Simulation summary

formula  lab value  theory  E$_{form}$ [eV atom⁻¹]
tetragonal Mo$_{5}$Si$_{3}$  formation enthalpy -74 kcal/mol (298 K)  PET-OMATPES (a learned potential that was trained on r2SCAN), at its own relaxed structure and not DFT's  -0.39